Simulation summary

Nb4VCrC2N4 (space group Cm) was studied in r2SCAN, where its mean distance from V to its 6 nearest neighbours equals 2.137 Å and its mean distance from Cr to its 6 nearest neighbours equals 2.135 Å.